MS1 predicts that Ag2MnI6 (Fm-3m) has an energy of formation of -0.01 eV per atom.

GGA-PBEsol predicts that TiNbRh6In4 (Cmmm) has an energy of formation of -0.49 eV per atom.

r²SCAN predicts that MgHg2Pb2Te5 (Imm2) has an energy of formation of -0.38 eV per atom.

GGA-PBEsol predicts that HfZrTiN3 (P21/m) has an energy of formation of -1.94 eV per atom.

r²SCAN gives CaSn2Bi2 (R-3m) an energy of formation of -0.31 eV per atom.

PET-MAD-S 1.6 (machine-learned potential) predicts that UCu5 (F-43m) has an energy of formation of 0.11 eV per atom.

GGA-PBEsol gives Ag5Pd5Sn2 (Pmmm) an energy of formation of -0.21 eV per atom.

r²SCAN gives VSnTeS2Se (Cm) (remark: doubtful: it includes the strain energy of another functional's geometry) an energy of formation of -0.53 eV per atom.

r²SCAN gives Ni2Ag6In (Immm) an energy of formation of 0.14 eV per atom.

SevenNet-l3i5 (machine-learned potential) gives Zn2SnSiO6 (R3) an energy of formation of -1.75 eV per atom.

GGA-PBEsol gives V3Cr3Ge2 (R32) (remark: doubtful: it includes the strain energy of another functional's geometry) an energy of formation of -0.31 eV per atom.

BEEF-vdW gives NbMoSn2S8 (C2/m) (remark: doubtful: it includes the strain energy of another functional's geometry) an energy of formation of -0.57 eV per atom.

r²SCAN predicts that SrIn2O4 (strontium indate) (R-3m) (remark: doubtful: it includes the strain energy of another functional's geometry) has an energy of formation of -2.13 eV per atom.

rVV10 gives C6BrI2N3O6 (C2) an energy of formation of -0.04 eV per atom.

LDA predicts that Cs2FeF6 (P-3m1) (spins ferromagnetic) (remark: doubtful: it includes the strain energy of another functional's geometry) has an energy of formation of -2.85 eV per atom.

LDA gives ZrCr3Al2C2 (P3m1) an energy of formation of -0.26 eV per atom.

GGA-PBEsol gives CdHgZn2S4 (I-42m) an energy of formation of -0.61 eV per atom.

rVV10 predicts that C12H12Cl12 (P-1) has an energy of formation of -0.24 eV per atom.

PBEsol+D3 predicts that SnSbTe3 (R-3) (remark: doubtful: it includes the strain energy of another functional's geometry) has an energy of formation of -0.07 eV per atom.

GGA-PBEsol gives MgIr2CoC (P4/mmm) an energy of formation of -0.06 eV per atom.

r²SCAN gives Au5AgP (P4/mmm) an energy of formation of 0.08 eV per atom.

rev-vdW-DF2 gives NbMo2Te6 (P-6m2) an energy of formation of -0.30 eV per atom.

MS2 gives CdSc4Ir2 (R-3m) (remark: doubtful: it includes the strain energy of another functional's geometry) an energy of formation of -0.63 eV per atom.

LDA predicts that La2MnPd3P4 (P-4m2) (remark: not the ground state; doubtful: it includes the strain energy of another functional's geometry) has an energy of formation of -0.98 eV per atom.